## L10 MnNi (space group P4/mmm)
PBE results
remark: doubtful: the run may have ended in a false, metastable or unconverged electronic or spin state
density of states within about 0.4 eV of the Fermi level: 0.899 states/eV per atom
largest spin moment on one atom: 3.034 μB

## WSnS2Te2 (space group Imm2)
PBEsol results
density of states within about 0.4 eV of the Fermi level: 0.452 states/eV per atom

## La3Pt3Sb4 (space group No. 220)
revTPSS results
density of states within about 0.4 eV of the Fermi level: 0.788 states/eV per atom

## Ti8CN3 (space group No. 10), +1.5% strain applied along the [010] axis
r²SCAN results
density of states within about 0.4 eV of the Fermi level: 0.505 states/eV per atom
energy relative to the unstrained cell: 3.264 meV/atom
uniaxial stress, positive in tension: 5.690 GPa

## Hf5Si3 (space group No. 193), same cell size and shape as Ti5Si3
LAK results
density of states within about 0.4 eV of the Fermi level: 0.340 states/eV per atom

## YIn7N8 (space group No. 123)
LDA results
remark: doubtful
density of states within about 0.4 eV of the Fermi level: 0.033 states/eV per atom

## Mo3Sb7 (space group No. 229), P = 3 GPa
WC results
remark: doubtful
density of states within about 0.4 eV of the Fermi level: 0.714 states/eV per atom

## Mg10TlAs (space group Amm2), on the lattice of Mg10AlAs
PBE results
density of states within about 0.4 eV of the Fermi level: 0.379 states/eV per atom

## TiMo3Se3Te5 (space group No. 156), -3% isotropic strain within the (0001) plane
optB88-vdW results
density of states within about 0.4 eV of the Fermi level: 0.365 states/eV per atom

## Mn4InAlB4 (space group No. 65), ↑↓↑↓ spin stacking of (001) planes
PBEsol results
density of states within about 0.4 eV of the Fermi level: 0.611 states/eV per atom
largest spin moment on one atom: 0.702 μB
energy relative to the ferromagnetic start: -11.16 meV per Mn atom

## AlBP2 (space group No. 8)
LDA results
density of states within about 0.4 eV of the Fermi level: 0.149 states/eV per atom

## TiTaNb5Ru7 (space group No. 38), +2% strain applied along the [100] axis
PBE results
density of states within about 0.4 eV of the Fermi level: 0.892 states/eV per atom
uniaxial stress, positive in tension: 4.684 GPa